Simulation summary

Q: What does HSE06 give for a (100)-oriented surface of MgZr3 in Pmmn (film thickness 10.3 Å)?
A: The theoretical E_g is 0.00 eV.

Q: What does PBEsol give for a (11-20)-oriented surface of TaWN in P3m1 (film thickness 6.1 Å)?
A: The theoretical E_g is 0.00 eV.

Task: estimate the r²SCAN result for GaAl4N5 in I4/m.
Answer: theoretical E_g 4.09 eV

Task: estimate the HSE06 result for the (11-20) surface of Tl2MnSnCl6 in R-3 (14.8 Å film) (remark: not the ground state).
Answer: theoretical E_g 3.50 eV

Task: estimate the HSE12 result for a (100)-oriented surface of CuAl2AsSe2 in I-4m2 (film thickness 3.9 Å).
Answer: theoretical E_g 2.13 eV

Task: estimate the HISS+SOC result for Ba3RuPd4Au4 in P2.
Answer: theoretical E_g 0.00 eV

Q: What does PBEsol give for Tl7InTe4 in P3m1?
A: The theoretical E_g is 0.00 eV.

Q: What does PBEsol give for the (11-20) surface of RuCu in P-6m2 (3.9 Å film)?
A: The theoretical E_g is 0.00 eV.

Task: estimate the HISS result for a (11-20)-oriented surface of CoAs2O6 in P-31m (film thickness 7.2 Å) (remark: not the ground state).
Answer: theoretical E_g 4.57 eV

Q: What does r²SCAN give for Al3In2P3Sb2 in Imm2?
A: The theoretical E_g is 1.17 eV.

Q: What does HSE06 give for a (100)-oriented surface of Hf2CoGe2 in P4/mbm (film thickness 9.3 Å)?
A: The theoretical E_g is 0.00 eV.

Q: What does MVS give for a (110) film of ZrNi2Ga (about 8 Å thick)?
A: The theoretical E_g is 0.00 eV.